Task: estimate the optB88-vdW result for In4N2SbAs [Pmm2] (2 + 2 superlattice).
Answer: density of states within about 0.4 eV of the Fermi level 0.302 states/eV per atom

Q: What does DFT-r2SCAN give for YAgSn [P63mc]?
A: The density of states within about 0.4 eV of the Fermi level is 0.163 states/eV per atom.

Q: What does DFT-PBE give for orthorhombic BaNi2AsP [Cmme] (2 + 2 superlattice)?
A: The density of states within about 0.4 eV of the Fermi level is 0.735 states/eV per atom.

Q: What does DFT (LDA) give for rhombohedral Th2Sn3Bi3 [R-3m] (1 + 1 superlattice)?
A: The density of states within about 0.4 eV of the Fermi level is 0.615 states/eV per atom.